Simulation summary

With DFT (PBE), we obtain for C3Si5 (space group C2/c) a calculated bandgap of 0.42 eV.
Calculations on Sr2HgB2O6 (space group R-3m) with LAK (remark: doubtful) yield a direction-averaged hole mass m<sub>h</sub> (harmonic mean) of 1.356 m_e.